Computed values

formula & system & theory & remark & optical dielectric constant normal to the c-axis & ion-clamped dielectric constant parallel to c \\
\hline
wurtzite-type AlN with Sc substituting 25% of the cations in c-axis-oriented columns & Al$_{36}$Sc$_{12}$N$_{48}$ supercell, cell shape and volume relaxed to zero stress & PBEsol & the same calculation in r2SCAN+rVV10 missed its lab check & 5.22 & 5.45 \\
beryllium- and hafnium-codoped wurtzite AlN, with 12.5% and 12.5% of cation sites occupied, respectively & 0 GPa, Al$_{36}$Be$_{6}$Hf$_{6}$N$_{48}$ quasirandom supercell, single configuration & HSE06 & the same calculation in r2SCAN+rVV10 missed its lab check & 4.57 & 4.80 \\
La-doped wurtzite AlN with La on 8.33% of cation sites & (0001) thin film under -3% biaxial strain, one quasirandom Al$_{44}$La$_{4}$N$_{48}$ supercell & LDA & the same calculation in r2SCAN+rVV10 missed its lab check & 5.00 & 5.25 \\
Gd-doped wurtzite GaN with Gd on 50% of cation sites & 0 GPa, Ga$_{24}$Gd$_{24}$N$_{48}$ quasirandom supercell, single configuration & LDA & the same calculation in r2SCAN+rVV10 missed its lab check & 6.97 & 7.08 \\
wurtzite GaN with charge-compensating vacancies on 4.17% of cation sites and 4.17% of N sites & Ga$_{46}$N$_{46}$ supercell, cell shape and volume relaxed to zero stress & PBEsol & the same calculation in r2SCAN+rVV10 missed its lab check & 6.15 & 6.18 \\
wurtzite GaN doped with Sc (50% of all cation sites), with the dopants filling adjacent c-planes in sequence & Ga$_{24}$Sc$_{24}$N$_{48}$ supercell, cell shape and volume relaxed to zero stress & r2SCAN+rVV10 & this method missed its lab check & 6.00 & 5.93 \\
zirconium-doped wurtzite Al$_{0.75}$Sc$_{0.25}$N (6.25% of the cation sites) with 2.08% compensating cation vacancies & 0 GPa, Al$_{32}$Sc$_{12}$Zr$_{3}$N$_{48}$ quasirandom supercell, single configuration & PBEsol & the same calculation in r2SCAN+rVV10 missed its lab check & 5.49 & 5.86 \\
Lu-doped wurtzite AlN with Lu on 4.17% of cation sites & 0 GPa, Al$_{46}$Lu$_{2}$N$_{48}$ quasirandom supercell, single configuration & PBEsol & the same calculation in r2SCAN+rVV10 missed its lab check & 4.67 & 4.90 \\
wurtzite GaN with B on 8.33% of the cation sites & (0001) film at +3% biaxial strain, one quasi-random Ga44B4N48 cell & r2SCAN+rVV10 & this method missed its lab check & 5.66 & 5.57 \\
Y-doped wurtzite AlN with Y on 33.3% of cation sites & (0001) thin film under -3% biaxial strain, one quasirandom Al$_{32}$Y$_{16}$N$_{48}$ supercell & r2SCAN+rVV10 & this method missed its lab check & 5.22 & 5.28 \\
lithium- and boron-codoped wurtzite ZnO, with 16.7% and 16.7% of cation sites occupied, respectively & 0 GPa, Zn$_{32}$Li$_{8}$B$_{8}$O$_{48}$ quasirandom supercell, single configuration & PBEsol & the same calculation in r2SCAN+rVV10 missed its lab check & 4.02 & 4.14 \\
Lu-doped wurtzite GaN with Lu on 8.33% of cation sites & (0001) thin film under +3% biaxial strain, one quasirandom Ga$_{44}$Lu$_{4}$N$_{48}$ supercell & r²SCAN & the same calculation in r2SCAN+rVV10 missed its lab check & 5.77 & 5.75 \\
zinc- and silicon-codoped wurtzite AlN, with 16.7% and 16.7% of cation sites occupied, respectively & (0001) thin film under 0% biaxial strain, one quasirandom Al$_{32}$Zn$_{8}$Si$_{8}$N$_{48}$ supercell & r²SCAN & the same calculation in r2SCAN+rVV10 missed its lab check & 4.45 & 4.64 \\
zirconium-doped wurtzite Al$_{0.75}$Sc$_{0.25}$N (6.25% of the cation sites) with 2.08% compensating cation vacancies & (0001) thin film under +3% biaxial strain, one quasirandom Al$_{32}$Sc$_{12}$Zr$_{3}$N$_{48}$ supercell & r2SCAN+rVV10 & this method missed its lab check & 5.11 & 5.48 \\
wurtzite Al$_{0.75}$Sc$_{0.25}$N with Ca on 2.08% of the cation sites and O on 2.08% of the anion sites & 0 GPa, Al$_{35}$Sc$_{12}$CaN$_{47}$O quasirandom supercell, single configuration & LDA & the same calculation in r2SCAN+rVV10 missed its lab check & 5.16 & 5.39 \\
wurtzite AlN alloyed with Sc at 41.7% of cation sites, where Sc-containing and Sc-free basal cation planes alternate & Al$_{28}$Sc$_{20}$N$_{48}$ supercell, cell shape and volume relaxed to zero stress & LDA & the same calculation in r2SCAN+rVV10 missed its lab check & 5.68 & 5.74 \\